Simulation summary

Calculations on In1 Mn1 Sn1 (I4mm) with MACE-MPA-0 (machine-learned potential) yield a heat of formation of 0.18 eV/atom.